crystal	space group	system	functional	remark	result
HfZr2Se3Te3	-	Sb substituting for Te (site 3 of 3) in a sheet, 1 in 9	vdW-DF3-opt2	doubtful	work function 5.32 eV
BiAs2SbSe2Te4	Pm	-	MACE-MPA-0 (machine-learned potential)	doubtful: it includes the strain energy of another functional's geometry	formation energy -0.10 eV per atom